Simulation summary

When CrPZr (space group Pnma, No. 62) is calculated with GGA-PBEsol, the incompressibility is 182 GPa.
When Cu2CdGeSe2Te2 (space group P1) (P1 order with 50% unlike pairs) is calculated with PET-MAD-S 1.6 (machine-learned potential), the incompressibility is 52 GPa.
We ran MACE-MPA-0 (machine-learned potential) on PbPd6Bi (space group Amm2) and found that its incompressibility is 130 GPa.
We ran WC on InPd<sub>3</sub> (space group Pm-3m, No. 221) and found that its incompressibility is 168 GPa.
We ran GGA-PBEsol on CdMnSSe (space group Pmm2) and found that its incompressibility is 56 GPa.
We ran SevenNet-0 (machine-learned potential) on Mo<sub>2</sub>Si<sub>4</sub>TaTi (space group Pmm2, No. 25) and found that its incompressibility is 223 GPa.
We ran PET-MAD-S 1.6 (machine-learned potential) on GeGa2S4 (space group C2/m) and found that its incompressibility is 20 GPa.
When Cd<sub>6</sub>S<sub>2</sub>SeTe<sub>3</sub> (space group P3m1, No. 156) is calculated with PET-OMat-S (machine-learned potential), the incompressibility is 40 GPa.
We ran PET-MAD-S 1.6 (machine-learned potential) on ScSe<sub>4</sub>Tl<sub>2</sub>Y (space group P1, No. 1) and found that its incompressibility is 42 GPa.
When Si4CSn3 (space group Pmm2) is calculated with PET-MAD-S 1.6 (machine-learned potential), the incompressibility is 71 GPa.
We ran r2SCAN+rVV10 on monoclinic iridium iodide IrI₃ (space group C2/m) and found that its incompressibility is 24 GPa.
We ran GGA-PBEsol on AuMgSb (space group P6<sub>3</sub>mc, No. 186) and found that its incompressibility is 69 GPa.
When CuPt<sub>12</sub>Ti<sub>3</sub> (space group P4/mmm, No. 123) is calculated with SevenNet-0 (machine-learned potential), the incompressibility is 227 GPa.
We ran PET-OMat-S (machine-learned potential) on CrCu3 (space group I4/mmm) and found that its incompressibility is 117 GPa.
When Cr5Fe3 (space group Cmmm) is calculated with LDA (remark: doubtful), the incompressibility is 307 GPa.
We ran GFN1-xTB (tight binding) on Al<sub>2</sub>AsGaP<sub>2</sub> (space group I4mm, No. 107) and found that its incompressibility is 84 GPa.
When Ge<sub>3</sub>Rb<sub>2</sub>Te<sub>5</sub> (space group C2/m, No. 12) is calculated with r²SCAN, the incompressibility is 19 GPa.
When CIn<sub>2</sub>N<sub>2</sub>O<sub>2</sub> (space group P6<sub>3</sub>/mmc, No. 194) is calculated with GGA-PBEsol, the incompressibility is 141 GPa.
We ran r²SCAN on LaHfNbO6 (space group P312) and found that its incompressibility is 143 GPa.
We ran rVV10 on BrF<sub>3</sub>Ta (space group C2/m, No. 12) and found that its incompressibility is 19 GPa.
When monoclinic LaYAg₃Zn (space group Cm) is calculated with SevenNet-l3i5 (machine-learned potential), the incompressibility is 61 GPa.
We ran PET-OMat-S (machine-learned potential) on CoSi<sub>2</sub>TiY<sub>2</sub> (space group P-4m2, No. 115) and found that its incompressibility is 98 GPa.
We ran r²SCAN on Al<sub>2</sub>CoIr<sub>2</sub>MoTi<sub>2</sub> (space group P-4m2, No. 115) (remark: doubtful) and found that its incompressibility is 205 GPa.
When MnCo4Ga3 (space group P4/mmm) is calculated with PET-OMat-S (machine-learned potential), the incompressibility is 173 GPa.
When AlGa<sub>2</sub>In<sub>4</sub>P<sub>7</sub> (space group R3m, No. 160) is calculated with PET-MAD-S 1.6 (machine-learned potential), the incompressibility is 70 GPa.
When Ir<sub>3</sub>Nb (space group P6<sub>3</sub>/mmc, No. 194) is calculated with PET-OMAD-S (machine-learned potential), the incompressibility is 321 GPa.
When Li<sub>3</sub>NpO<sub>4</sub> (space group Fmmm, No. 69) is calculated with SevenNet-l3i5 (machine-learned potential), the incompressibility is 87 GPa.
We ran HSE on BiKO<sub>6</sub>Sn<sub>2</sub> (space group R3, No. 146) and found that its incompressibility is 132 GPa.
We ran GGA-PBEsol on WRu8 (space group I4/mmm) and found that its incompressibility is 339 GPa.
When Hf<sub>4</sub>Ta<sub>3</sub> (space group I4/mmm, No. 139) is calculated with r²SCAN, the incompressibility is 128 GPa.
When B<sub>6</sub>Lu<sub>2</sub>Mg (space group P6<sub>3</sub>/mmc, No. 194) is calculated with MACE-MPA-0 (machine-learned potential), the incompressibility is 180 GPa.
When CdGeLi<sub>2</sub> (space group Fm-3m, No. 225) is calculated with GGA-PBEsol, the incompressibility is 45 GPa.